r2SCAN gives Ni3Ga2Al2 (R-3m) an ε_2^inter(0.5 eV) of 43, an ε_2^inter(0.75 eV) of 42, an ε_2^inter(1 eV) of 24, an ε_2^inter(1.25 eV) of 20, an ε_2^inter(1.5 eV) of 17 and an ε_2^inter(2 eV) of 8.9.

r2SCAN predicts that As1 Cu1 F1 Sr1 (P4/nmm) has an elastic stiffness constant C11 of 132 GPa, an elastic stiffness constant C12 of 33.4 GPa, an elastic stiffness constant C13 of 51.7 GPa, an elastic stiffness constant C33 of 80.1 GPa, an elastic stiffness constant C44 of 42.2 GPa and an elastic stiffness constant C66 of 29.1 GPa.

r2SCAN+rVV10 gives CoOs(NH3)6(SCN)6 (P-1) an atomic volume of 11.4 Å³/atom.

r2SCAN gives MnRh3 (Cmmm) an atomic volume of 13.8 Å³/atom.

r2SCAN gives Al3 Au4 La2 (Cmce) an electronic density of states at the Fermi level N(E_F) of 0.48 per eV per atom.

r2SCAN with spin–orbit coupling gives Al22 Mg7 O40 (Cm) a valence-band spin splitting of 2 meV and a conduction-band spin splitting of 0.00 meV.

r2SCAN+U+rVV10 gives PbMn2Br6 (C2/m) a hole DOS mass m_dh of 2.7 m_e, a 300 K effective density of valence-band states N_V of 1.1e+20 per cm³ and a valence-band separation E_v1 − E_v2 within the VBM spin channel of 0.00 eV.

r2SCAN gives C3 Hf2 W2 (C2/m) a reflectivity for light of wavelength 450 nm of 47 %, a reflectivity for light of wavelength 550 nm of 46 %, a reflectivity for light of wavelength 633 nm of 47 % and a reflectivity for light of wavelength 650 nm of 47 %.